- Li2HfI6 in R-3, no. 148: r²SCAN+rVV10 shifted to the HSE06 gap direct absorption edge (α = 1 μm⁻¹) 3.12 eV, calculated absorption edge offset above E_g 0.11 eV, direct absorption edge (α = 10 μm⁻¹) 3.31 eV, optical absorption coefficient for vertical transitions at a wavelength of 589 nm 0.00 per μm, ideal PCE at 0.5 μm absorber thickness (direct transitions only) 3.2 %
- Tl2PuBr2Cl4 in C2/m, no. 12: r²SCAN+U thallium electric field gradient (V_zz) 3.00 ×10²¹ V/m², asymmetry parameter η of the Tl EFG tensor 0.89, bromine electric field gradient (V_zz) 8.97 ×10²¹ V/m², asymmetry parameter η of the Br EFG tensor 0.02, magnitude of C_Q(Br) 66.9 MHz, max. NQR freq. (Br) 33.5 MHz
- BaSrY4O8 in Pmc21, no. 26: r2SCAN meta-GGA density of states effective mass for electrons 0.86 mₑ, effective density of states in the conduction band at 300 K 2e+19 cm^-3, energy distance from the lowest conduction band to the next 0.31 eV, m_h 3.2 mₑ, hole DOS effective mass 3.3 mₑ, N_v at 300 K 1.5e+20 cm^-3
- Eu2Mo3O12 in Pba2, no. 32: r2SCAN meta-GGA formation energy -2.51 eV/atom
- LaYNiCu in Amm2: r2SCAN meta-GGA Im ε_inter at ħω = 3 eV 11, Im ε_inter at ħω = 5 eV 6.2
- C10H6O2N2F6 in P-1, no. 2: r²SCAN+rVV10 shortest H–N bond length 1.02 Å, shortest C–H bond length 1.08 Å, shortest C–O bond length 1.22 Å, shortest C–F bond length 1.34 Å, NN C–C separation 1.38 Å
- Ti8NbMo2 in C2/m, no. 12: r2SCAN meta-GGA net magnetic moment μ 0.00 μB/atom
- Na6PdP2 in R-3m, no. 166: r2SCAN meta-GGA density of states effective mass for electrons 1.6 mₑ, effective density of states in the conduction band at 300 K 4.9e+19 cm^-3, energy distance from the lowest conduction band to the next 1.53 eV, m_h 1.6 mₑ, hole DOS effective mass 3.5 mₑ, N_v at 300 K 1.6e+20 cm^-3
- SrNi2Sn2O7 in I4/mmm: r²SCAN+U separation of the two highest valence bands in the VBM spin channel 0.01 eV
- InSn in P4/mmm, no. 123: r2SCAN meta-GGA Im ε_inter at ħω = 3 eV 5.9, Im ε_inter at ħω = 5 eV 1.3
- CsRbCo2Cl8 in P-1: r²SCAN+U+rVV10 mean Co spin magnetic moment including the spin polarization it induces 4 μB
- YPdP in P63/mmc: r2SCAN meta-GGA yttrium electric field gradient (V_zz) -0.24 ×10²¹ V/m², asymmetry parameter η of the Y EFG tensor 0.00, phosphorus electric field gradient (V_zz) -2.40 ×10²¹ V/m², asymmetry parameter η of the P EFG tensor 0.00
- AgMgIn4Se8 in R3m, no. 160: r²SCAN+rVV10 bulk modulus B_0 62 GPa
- NbWTe4 in Cm, no. 8: r²SCAN+rVV10 volume-specific absorption cross-section σ_abs/V of a small sphere in H₂O (400–700 nm) 9.5 μm²/μm³, volume-specific absorption cross-section σ_abs/V of a small sphere in H₂O (700–1350 nm) 6.0 μm²/μm³
- K2Pd(CN)4 in P21/c, no. 14: r2SCAN meta-GGA average net Bader charge per K atom 0.89 e, average net Bader charge per Pd atom 0.66 e, average net Bader charge per C atom 0.86 e, average net Bader charge per N atom -1.47 e
- Sc4AuGeC2 in P-6m2, no. 187: r2SCAN meta-GGA electronic density of states at the Fermi level N(E_F) 0.33 per eV per atom
- Sc4GeSe2S in P2/m, no. 10: r2SCAN meta-GGA 46 component of the elastic stiffness tensor in Voigt notation 18.8 GPa
- Ba3PbTe4 in Pmmm, no. 47: r²SCAN+rVV10 shifted to the HSE06 gap n_a(589 nm) 3.08, n_b(589 nm) 3.89, refractive index n in the crystallographic c direction at λ = 589 nm 2.99
- Na4Cu(P3O9)2·4H2O in P-1: r²SCAN+U shortest H–O bond length 0.97 Å, shortest P–O bond length 1.48 Å, shortest Cu–O bond length 1.95 Å, shortest Na–O bond length 2.31 Å
- C8H10FeO4 in P-1, no. 2: r²SCAN+rVV10 Curie–Weiss temperature 307 K
- Np2O4F in R-3m, no. 166: r2SCAN meta-GGA Fermi-level DOS including spin-orbit effects 0.84 per eV per atom
- MgNi2O4 in Cm, no. 8: r²SCAN+U bulk modulus B_0 179 GPa
- SrCa2Ag3 in P4/mmm, no. 123: r2SCAN meta-GGA wavelength of the reflectance dip 670 nm, reflectivity at the bottom of the spectral dip 50 %
- Rb5Te2Cl2 in Cmce, no. 64: r²SCAN+rVV10 calculated VBM–CBM gap 0.72 eV
- Ni2Rh4IrPt in P4/mmm, no. 123: r2SCAN meta-GGA Rh magnetic moment 0.41 μB, Ir magnetic moment 0.32 μB, Pt magnetic moment 0.26 μB
- HgAsP in P1, no. 1: r2SCAN meta-GGA first-order pressure coefficient of the electronic gap -168 meV/GPa, calculated slope of E_g versus the natural logarithm of volume 5.26 eV, calculated direct-gap volume deformation potential a_V 4.28 eV, bulk modulus of elasticity 31.3 GPa
- zinc-blende CoN: HSE06 hybrid DFT calculated VBM–CBM gap 0.00 eV
- Hf8Ti2FeSb5 in I422, no. 97: r2SCAN meta-GGA worst-axis ρ_0λ 44.1 ×10⁻¹⁶ Ω m², spin polarisation of the current -6 %
- CoNi4Pt3 in P4/mmm: r2SCAN meta-GGA Co-projected spin moment magnitude from a calculation with spin-orbit coupling 2.09 μB, Pt-projected spin moment magnitude from a calculation with spin-orbit coupling 0.32 μB, total m_s (with SOC) 6.09 μB per formula unit
- AgUO2(AsO4) in P-1, no. 2: r2SCAN meta-GGA silver electric field gradient (V_zz) -4.74 ×10²¹ V/m², asymmetry parameter η of the Ag EFG tensor 0.88, arsenic electric field gradient (V_zz) 1.58 ×10²¹ V/m², asymmetry parameter η of the As EFG tensor 0.61, magnitude of C_Q(As) 11.9 MHz, max. NQR freq. (As) 6.32 MHz
- SrLaIn4 in Imm2: r2SCAN meta-GGA Sr 4d contribution to N(E_F) in states per eV per Sr atom 0.59, La 5d contribution to N(E_F) in states per eV per La atom 1.11, La 4f contribution to N(E_F) in states per eV per La atom 0.088, In 5s contribution to N(E_F) in states per eV per In atom 0.058, In 5p contribution to N(E_F) in states per eV per In atom 0.28
- Ta6NbIr in Cmmm, no. 65: r2SCAN meta-GGA G-modulus 57.4 GPa, Young's modulus of elasticity 158 GPa, Poisson ratio 0.38, crystal density 16.4 g/cm³, bulk modulus of elasticity 219 GPa, universal elastic anisotropy (A_U) 0.16